DFT results

DFT-r2SCAN run on rhombohedral hafnium indium nitride Hf2InN (R3m, No. 160) finished: unscreened free-carrier plasma energy ħω_p = 4.07 eV, smallest principal Drude plasma energy ħω_p = 3.17 eV, lowest plasmon excitation energy = 14.41 eV, fraction of incident sunlight absorbed by an opaque specimen = 47 %, luminous transmittance of a 10 nm thick film = 24 %, bandwidth of hyperbolic dispersion = 0.00 eV
DFT-r2SCAN run on rhombohedral intermetallic Zn6Ga (R-3, No. 148) finished: unscreened free-carrier plasma energy ħω_p = 7.30 eV, smallest principal Drude plasma energy ħω_p = 6.91 eV, lowest plasmon excitation energy = 12.05 eV, −Re(ε)/Im(ε) at a wavelength of 633 nm = 0.73, fraction of incident sunlight absorbed by an opaque specimen = 19 %, luminous transmittance of a 10 nm thick film = 8 %
DFT-r2SCAN run on TaW8Mo3 (C2/m) finished: unscreened free-carrier plasma energy ħω_p = 6.82 eV, smallest principal Drude plasma energy ħω_p = 6.71 eV, lowest plasmon excitation energy = 10.53 eV, fraction of incident sunlight absorbed by an opaque specimen = 37 %, luminous transmittance of a 10 nm thick film = 17 %, bandwidth of hyperbolic dispersion = 0.00 eV
DFT-r2SCAN run on Pd7ZnAs2 (I4/mmm) finished: unscreened free-carrier plasma energy ħω_p = 4.67 eV, smallest principal Drude plasma energy ħω_p = 4.30 eV, −Re(ε)/Im(ε) at a wavelength of 633 nm = 0.39, fraction of incident sunlight absorbed by an opaque specimen = 38 %, luminous transmittance of a 10 nm thick film = 28 %, bandwidth of hyperbolic dispersion = 0.00 eV
DFT-r2SCAN run on tetragonal intermetallic Y2Ag3 (I4/mmm, No. 139) finished: unscreened free-carrier plasma energy ħω_p = 4.29 eV, smallest principal Drude plasma energy ħω_p = 4.08 eV, lowest plasmon excitation energy = 11.02 eV, −Re(ε)/Im(ε) at a wavelength of 633 nm = 0.26, fraction of incident sunlight absorbed by an opaque specimen = 45 %, luminous transmittance of a 10 nm thick film = 38 %
DFT-r2SCAN run on trigonal ordered Sr0.25Ca0.75Zn2 (P3m1, No. 156) finished: unscreened free-carrier plasma energy ħω_p = 4.23 eV, smallest principal Drude plasma energy ħω_p = 3.54 eV, lowest plasmon excitation energy = 11.26 eV, −Re(ε)/Im(ε) at a wavelength of 633 nm = 0.62, fraction of incident sunlight absorbed by an opaque specimen = 31 %, luminous transmittance of a 10 nm thick film = 24 %
r²SCAN+rVV10 run on hexagonal Pd2SbTe2 (P63/mmc, No. 194) finished: unscreened free-carrier plasma energy ħω_p = 4.66 eV, smallest principal Drude plasma energy ħω_p = 4.57 eV, lowest plasmon excitation energy = 17.25 eV, −Re(ε)/Im(ε) at a wavelength of 633 nm = 0.36, fraction of incident sunlight absorbed by an opaque specimen = 31 %, luminous transmittance of a 10 nm thick film = 20 %
DFT-r2SCAN run on rhombohedral intermetallic IrPd2Sn4 (R-3m, No. 166) finished: unscreened free-carrier plasma energy ħω_p = 6.04 eV, smallest principal Drude plasma energy ħω_p = 4.30 eV, lowest plasmon excitation energy = 14.52 eV, fraction of incident sunlight absorbed by an opaque specimen = 38 %, luminous transmittance of a 10 nm thick film = 21 %, bandwidth of hyperbolic dispersion = 0.00 eV
DFT-r2SCAN run on BaAuAl2 (R-3m) finished: unscreened free-carrier plasma energy ħω_p = 4.28 eV, smallest principal Drude plasma energy ħω_p = 2.78 eV, lowest plasmon excitation energy = 10.75 eV, −Re(ε)/Im(ε) at a wavelength of 633 nm = 0.04, fraction of incident sunlight absorbed by an opaque specimen = 51 %, luminous transmittance of a 10 nm thick film = 49 %
DFT-r2SCAN run on TiAuZn (P-62m) finished: unscreened free-carrier plasma energy ħω_p = 2.61 eV, smallest principal Drude plasma energy ħω_p = 1.35 eV, lowest plasmon excitation energy = 13.05 eV, −Re(ε)/Im(ε) at a wavelength of 633 nm = 0.14, fraction of incident sunlight absorbed by an opaque specimen = 41 %, luminous transmittance of a 10 nm thick film = 20 %
DFT-r2SCAN run on cubic intermetallic W3Al (Pm-3n, No. 223) finished: unscreened free-carrier plasma energy ħω_p = 4.75 eV, lowest plasmon excitation energy = 22.51 eV, fraction of incident sunlight absorbed by an opaque specimen = 42 %, luminous transmittance of a 10 nm thick film = 14 %, absorptive part ε2 of the interband dielectric function averaged from 800 to 2500 nm = 32
DFT-r2SCAN run on hexagonal intermetallic Ca3AuGa3Sn2 (P-62m, No. 189) finished: unscreened free-carrier plasma energy ħω_p = 3.17 eV, smallest principal Drude plasma energy ħω_p = 2.97 eV, lowest plasmon excitation energy = 13.28 eV, −Re(ε)/Im(ε) at a wavelength of 633 nm = 0.08, fraction of incident sunlight absorbed by an opaque specimen = 39 %, luminous transmittance of a 10 nm thick film = 16 %
DFT-r2SCAN run on orthorhombic intermetallic CaMg2Ni (Cmcm, No. 63) finished: unscreened free-carrier plasma energy ħω_p = 4.87 eV, smallest principal Drude plasma energy ħω_p = 4.11 eV, lowest plasmon excitation energy = 10.51 eV, −Re(ε)/Im(ε) at a wavelength of 633 nm = 0.66, fraction of incident sunlight absorbed by an opaque specimen = 29 %, luminous transmittance of a 10 nm thick film = 29 %
DFT-r2SCAN run on hexagonal intermetallic Zr3Rh2PdZn3 (P-62m, No. 189) finished: unscreened free-carrier plasma energy ħω_p = 3.41 eV, smallest principal Drude plasma energy ħω_p = 2.88 eV, lowest plasmon excitation energy = 13.47 eV, fraction of incident sunlight absorbed by an opaque specimen = 40 %, luminous transmittance of a 10 nm thick film = 21 %, bandwidth of hyperbolic dispersion = 0.00 eV
DFT-r2SCAN run on DyAl (Pm-3m) finished: unscreened free-carrier plasma energy ħω_p = 3.89 eV, lowest plasmon excitation energy = 13.85 eV, interband absorption onset energy = 0.47 eV, −Re(ε)/Im(ε) at a wavelength of 633 nm = 0.03, fraction of incident sunlight absorbed by an opaque specimen = 41 %, luminous transmittance of a 10 nm thick film = 15 %
DFT-r2SCAN run on tetragonal TaNbSi2Sb2 (P4mm, No. 99) finished: unscreened free-carrier plasma energy ħω_p = 2.41 eV, smallest principal Drude plasma energy ħω_p = 2.31 eV, lowest plasmon excitation energy = 19.17 eV, fraction of incident sunlight absorbed by an opaque specimen = 52 %, luminous transmittance of a 10 nm thick film = 20 %, bandwidth of hyperbolic dispersion = 0.00 eV
DFT-r2SCAN run on tetragonal intermetallic La2MgSn (P4/mmm, No. 123) finished: unscreened free-carrier plasma energy ħω_p = 3.06 eV, smallest principal Drude plasma energy ħω_p = 2.84 eV, lowest plasmon excitation energy = 11.71 eV, −Re(ε)/Im(ε) at a wavelength of 633 nm = 0.09, fraction of incident sunlight absorbed by an opaque specimen = 43 %, luminous transmittance of a 10 nm thick film = 26 %
DFT-r2SCAN run on orthorhombic intermetallic Ba3Ag3Zn8 (Immm, No. 71) finished: unscreened free-carrier plasma energy ħω_p = 3.75 eV, smallest principal Drude plasma energy ħω_p = 2.71 eV, lowest plasmon excitation energy = 8.84 eV, −Re(ε)/Im(ε) at a wavelength of 633 nm = 0.43, fraction of incident sunlight absorbed by an opaque specimen = 38 %, luminous transmittance of a 10 nm thick film = 32 %
DFT-r2SCAN run on orthorhombic intermetallic Au7In2Bi (Cmmm, No. 65) finished: unscreened free-carrier plasma energy ħω_p = 5.13 eV, smallest principal Drude plasma energy ħω_p = 4.79 eV, lowest plasmon excitation energy = 8.64 eV, −Re(ε)/Im(ε) at a wavelength of 633 nm = 0.78, fraction of incident sunlight absorbed by an opaque specimen = 27 %, luminous transmittance of a 10 nm thick film = 24 %
DFT-r2SCAN run on cubic intermetallic Ti3Mo (Fm-3m, No. 225) finished: unscreened free-carrier plasma energy ħω_p = 6.01 eV, lowest plasmon excitation energy = 9.80 eV, −Re(ε)/Im(ε) at a wavelength of 633 nm = 0.03, fraction of incident sunlight absorbed by an opaque specimen = 40 %, luminous transmittance of a 10 nm thick film = 24 %, absorptive part ε2 of the interband dielectric function averaged from 800 to 2500 nm = 23
DFT-r2SCAN run on tetragonal intermetallic WMoCr (I4mm, No. 107) finished: unscreened free-carrier plasma energy ħω_p = 5.10 eV, lowest plasmon excitation energy = 10.81 eV, fraction of incident sunlight absorbed by an opaque specimen = 35 %, luminous transmittance of a 10 nm thick film = 13 %, bandwidth of hyperbolic dispersion = 0.00 eV, absorptive part ε2 of the interband dielectric function averaged from 800 to 2500 nm = 66
DFT-r2SCAN run on tetragonal intermetallic BaLa2MgCo (P4/mmm, No. 123) finished: unscreened free-carrier plasma energy ħω_p = 3.01 eV, lowest plasmon excitation energy = 9.81 eV, −Re(ε)/Im(ε) at a wavelength of 633 nm = 0.33, fraction of incident sunlight absorbed by an opaque specimen = 40 %, luminous transmittance of a 10 nm thick film = 28 %, bandwidth of hyperbolic dispersion = 0.00 eV
DFT-r2SCAN run on hexagonal intermetallic VMoRh6 (P-6m2, No. 187) finished: unscreened free-carrier plasma energy ħω_p = 4.77 eV, lowest plasmon excitation energy = 9.91 eV, fraction of incident sunlight absorbed by an opaque specimen = 31 %, luminous transmittance of a 10 nm thick film = 5 %, bandwidth of hyperbolic dispersion = 0.00 eV, absorptive part ε2 of the interband dielectric function averaged from 800 to 2500 nm = 52
DFT-r2SCAN run on tetragonal intermetallic Cu15Ga (P4/mmm, No. 123) finished: unscreened free-carrier plasma energy ħω_p = 7.95 eV, smallest principal Drude plasma energy ħω_p = 7.78 eV, lowest plasmon excitation energy = 10.62 eV, −Re(ε)/Im(ε) at a wavelength of 633 nm = 1.7, fraction of incident sunlight absorbed by an opaque specimen = 19 %, luminous transmittance of a 10 nm thick film = 40 %